Calculated properties

rVV10 gives GeTe [R-3m] a lowest zone-center optical phonon frequency (negative if imaginary) of 41.10 1/cm.
HSE12s gives trigonal SnPt4S3Se7 [No. 156] a computed minimum direct band gap of 1.153 eV.
vdW-DF2 predicts that delafossite PdCoO2 ((0001) plane strained biaxially by +1.2%) has a cell volume per atom of 12 Å³/atom.
r²SCAN gives InScO3 [Imma] a conduction-band effective mass of 0.35 m0.
OFR2 predicts that cubic TiNi2Si [No. 225] has a cell volume per atom of 12 Å³/atom.
HSE12s gives trigonal P2Se3 [No. 164] (same cell size and shape as As2Se3) a computed minimum direct band gap of 0.840 eV.
M05 gives trigonal ordered W0.25Mo0.75S1.5Te0.5 [No. 156] ((0001) plane strained biaxially by -1.2%) a computed minimum direct band gap of 2.656 eV.
HSE predicts that tetragonal Ti2Al [No. 139] has a computed bandgap of 0.0 eV.
PBEsol+SOC gives cubic VFeCoSi [No. 216] a near-Fermi-level density of states (DOS, window half-width ≈ 0.2 eV) of 0.559 states/eV per atom, a largest local magnetic moment (spin contribution) of 1.034 μB and a magnitude of the largest atomic orbital magnetic moment of 0.024 μB.
HSEsol predicts that trigonal Pt3Se4Te2 [No. 156] (under uniaxial strain of +0.8% in the [11-20] direction) has a computed bandgap of 0.0 eV.
Stillinger-Weber (force field) predicts that rhombohedral ordered Cd0.2Zn0.8S0.6Te0.4 [No. 160] (under biaxial strain of +1.5% in the (11-20) plane, other dimensions fixed) has an energy difference ΔE with respect to the unstrained lattice of 6.427 meV atom⁻¹ and a direction-averaged in-plane stress σip (positive for tension) of 2.700 GPa.
GGA-PBEsol predicts that anti-Ruddlesden–Popper Ca4As2O [I4/mmm] (remark: without LO-TO splitting) has a highest Γ-point phonon frequency of 430 1/cm.
MACE-MPA-0 (machine-learned potential) gives ScCdInO4 [R3m] a cell volume per atom of 14 Å³/atom.
TASK predicts that Au4Al3 [I4/mmm] (+3.6% shear strain between [110] and [001]) has a near-Fermi-level density of states (DOS, window half-width ≈ 0.2 eV) of 0.128 states/eV per atom.
BLYP gives rhombohedral MgGa2HfO6 [No. 146] a formation energy of -2.6 eV atom⁻¹.
HSE predicts that tetragonal CsIn4I5 [No. 87] (remark: doubtful: it includes the strain energy of another functional's geometry) has a formation energy of -0.8 eV atom⁻¹.
HSE gives MAX-phase Nb2GeC a near-Fermi-level density of states (DOS, window half-width ≈ 0.2 eV) of 0.284 states/eV per atom.
HSE gives trigonal ordered Ba0.5Ca0.5AuSb [No. 164] a formation energy of -1.0 eV atom⁻¹.
r2SCANh predicts that rhombohedral CaMgSe2 [No. 166] has a computed bandgap of 3.5 eV.
PET-OMAD-S (machine-learned potential) gives cubic Ti3Ru [No. 223] a formation energy of -0.3 eV atom⁻¹.
r2SCAN+SOC predicts that tetragonal HfNb2N [No. 129] has a computed bandgap of 0.0 eV.
GGA-PBEsol predicts that InGa5As6 [P31m] (-1.5% uniaxial strain along [11-20]) (remark: without LO-TO splitting) has a highest Γ-point phonon frequency of 271 1/cm.
GGA-PBEsol gives K2Li2SeTe [P4mm] (+2.4% uniaxial strain along [110]) a total (electronic + ionic) dielectric constant of 9.
MACE-MPA-0 (machine-learned potential) gives monoclinic LiAg2La3O6 [No. 12] a modulus of rigidity (Hill average) of 25.75 GPa, an isotropic Young's modulus in the Voigt–Reuss–Hill (VRH) scheme of 70.08 GPa, a Poisson's ratio (Hill) of 0.361, a longitudinal wave speed cL in a polycrystal of 4.757 km s⁻¹, a vt (polycrystal) of 2.221 km s⁻¹ and a θD from elastic constants of 276.6 K.